DFT results

When the (100) surface of SrMg2Sn2 in P4/nmm (7.1 Å film) is calculated with r2SCAN meta-GGA, the theoretical bandgap energy is 0.23 eV.

We ran r2SCAN+SOC on ZrMoN(100) in P4/nmm, tetragonal (film 4.8 angstroms in thickness) and found that its theoretical bandgap energy is 0.00 eV.